DFT results

amorphous InGaZnO4 of low density (4.75 g/cm³), O atom (bonded to 2 In and 2 Zn; to 1 In and 2 Zn without the defect; 3.63 Å from the defect) at an O vacancy (charge 0; the missing O was bonded to 3 In; nearest metals In at 1.9 Å, In at 2.1 Å, In at 2.4 Å, Ga at 3.3 Å and Ga at 3.6 Å); r²SCAN (remark: such values missed their lab check; a learned potential made the glass); quadrupole coupling C_Q of ¹⁷O: -2.23 MHz; field-gradient asymmetry η: 0.49